Simulation summary

1. Cs2AuAsI6 (P4/mmm), P4/mmm order with 33% unlike pairs: PET-MAD-S 1.6 (machine-learned potential) energy relative to the Fm-3m ordering 7.891 meV atom⁻¹